formula  symmetry  system  functional  remark  result
TaCl₅  P2₁/c  -  PBE+D3(BJ)  -  mean electronic dielectric constant ε_∞ 3.161; directionally averaged long-wavelength refractive index 1.778
CdZnSeS  Pmm2  -1% biaxial strain in the (001) plane  PBE  doubtful  mean electronic dielectric constant ε_∞ 6.959